DFT results

Crystal & Space group & System & Method & Result \\
\hline
Y2GeSiO7 & Cm & -1.5% uniaxial strain along [001] & GGA-PBE & energy relative to the unstrained cell 1.131 meV/atom; uniaxial stress, positive in tension -1.597 GPa \\
Hf$_{2}$Sb$_{2}$SeTe & P2$_{1}$/m & at p = 3 GPa & r²SCAN & density of states within about 0.4 eV of the Fermi level 0.391 states/eV per atom \\
Al$_{3}$B$_{5}$N$_{8}$ & Pmm2 & - & rev-vdW-DF2 & volume 11 Å³/atom \\
HfN$_{3}$TiW & P3m1 & - & RPBE & formation energy -1.1 eV/atom \\